ordered CdTe0.2Se0.8 (P3m1, No. 156) / HSE06+SOC / intrinsic thermopower at 300 K with a scattering rate proportional to the density of states -893 μV K⁻¹ / intrinsic thermopower at 600 K with a scattering rate proportional to the density of states -474 μV K⁻¹ / intrinsic thermopower at 900 K with a scattering rate proportional to the density of states -335 μV K⁻¹
AgInO(SeO4) (C2/c, No. 15) / r²SCAN+SOC (remark: The undoped crystal's own electrons and holes change the coefficient by 10 μV/K or more up to 10¹⁹ per cm³ at 900 K, and the second set's often at heavier doping and lower temperature too. Those values, of which some even have their sign reversed, hang on the gap, and on giving electrons and holes the same relaxation time. r2SCAN usually makes a gap too narrow. HSE06 gives these bands a gap of 2.26 eV) / intrinsic thermopower at 600 K with a scattering rate proportional to the density of states -866 μV K⁻¹ / intrinsic thermopower at 900 K with a scattering rate proportional to the density of states -566 μV K⁻¹
As2TeSe2 (C2/m, No. 12) / r²SCAN+SOC (remark: The undoped crystal's own electrons and holes change the coefficient by 10 μV/K or more up to 10¹⁸ per cm³ at 600 K and up to 10¹⁹ at 900 K, and the second set's often at heavier doping and lower temperature too. Those values, of which some even have their sign reversed, hang on the gap, and on giving electrons and holes the same relaxation time. r2SCAN usually makes a gap too narrow. HSE06 gives these bands a gap of 0.91 eV) / intrinsic thermopower at 600 K with a scattering rate proportional to the density of states -535 μV K⁻¹ / intrinsic thermopower at 900 K with a scattering rate proportional to the density of states -379 μV K⁻¹
SrAuScTe3 (P21/m, No. 11) / HSE06+SOC / intrinsic thermopower at 300 K with a scattering rate proportional to the density of states 406 μV K⁻¹ / intrinsic thermopower at 600 K with a scattering rate proportional to the density of states 144 μV K⁻¹ / intrinsic thermopower at 900 K with a scattering rate proportional to the density of states 56 μV K⁻¹
ordered ZnTe0.5S0.5 (P-4m2, No. 115) / HSE06+SOC / intrinsic thermopower at 900 K with a scattering rate proportional to the density of states -860 μV K⁻¹
Ca2SnTe3 (Immm, No. 71) / r²SCAN+SOC (remark: The undoped crystal's own electrons and holes change the coefficient by 10 μV/K or more up to 10¹⁸ per cm³ at 900 K, and the second set's often at heavier doping and lower temperature too. Those values hang on the gap, and on giving electrons and holes the same relaxation time. r2SCAN usually makes a gap too narrow. HSE06 gives these bands a gap of 1.51 eV) / intrinsic thermopower at 600 K with a scattering rate proportional to the density of states -708 μV K⁻¹ / intrinsic thermopower at 900 K with a scattering rate proportional to the density of states -484 μV K⁻¹
TmCuGe (P63/mmc, No. 194) / HSE06 / intrinsic thermopower at 300 K with a scattering rate proportional to the density of states 12 μV K⁻¹ / intrinsic thermopower at 600 K with a scattering rate proportional to the density of states 20 μV K⁻¹ / intrinsic thermopower at 900 K with a scattering rate proportional to the density of states 25 μV K⁻¹
monoclinic NaSbS2 (C2/c, No. 15) / HSE06+SOC / intrinsic thermopower at 900 K with a scattering rate proportional to the density of states 624 μV K⁻¹
PdO2 (Pnnm, No. 58) / r²SCAN+SOC (remark: The undoped crystal's own electrons and holes change the coefficient by 10 μV/K or more up to 10²⁰ per cm³ at 600 K and up to 10²¹ at 900 K, and the second set's often at heavier doping and lower temperature too. Those values, of which some even have their sign reversed, hang on the gap, and on giving electrons and holes the same relaxation time. r2SCAN usually makes a gap too narrow. HSE06 gives these bands a gap of 1.41 eV) / intrinsic thermopower at 300 K with a scattering rate proportional to the density of states 368 μV K⁻¹ / intrinsic thermopower at 600 K with a scattering rate proportional to the density of states -46 μV K⁻¹ / intrinsic thermopower at 900 K with a scattering rate proportional to the density of states -153 μV K⁻¹
In2Ga3As3S3 (Pmm2, No. 25) / r²SCAN+SOC / intrinsic thermopower at 900 K with a scattering rate proportional to the density of states -682 μV K⁻¹
NaAlGe (P4/nmm, No. 129) / r²SCAN+SOC (remark: The undoped crystal's own electrons and holes change the coefficient by 10 μV/K or more up to 10²⁰ per cm³ at 300 K, up to 10²¹ at 600 K and up to 10²¹ at 900 K, and the second set's often at heavier doping and lower temperature too. Those values hang on the overlap, and on giving electrons and holes the same relaxation time. r2SCAN can close a real gap. HSE06 gives these bands no gap) / intrinsic thermopower at 300 K with a scattering rate proportional to the density of states -44 μV K⁻¹ / intrinsic thermopower at 600 K with a scattering rate proportional to the density of states -54 μV K⁻¹ / intrinsic thermopower at 900 K with a scattering rate proportional to the density of states -40 μV K⁻¹
CaZnAs (C2/m) / r²SCAN+SOC (remark: The undoped crystal's own electrons and holes change the coefficient by 10 μV/K or more up to 10¹⁸ per cm³ at 600 K and up to 10¹⁹ at 900 K, and the second set's often at heavier doping and lower temperature too. Those values hang on the gap, and on giving electrons and holes the same relaxation time. r2SCAN usually makes a gap too narrow. HSE06 gives these bands a gap of 0.77 eV) / intrinsic thermopower at 300 K with a scattering rate proportional to the density of states -525 μV K⁻¹ / intrinsic thermopower at 600 K with a scattering rate proportional to the density of states -198 μV K⁻¹ / intrinsic thermopower at 900 K with a scattering rate proportional to the density of states -46 μV K⁻¹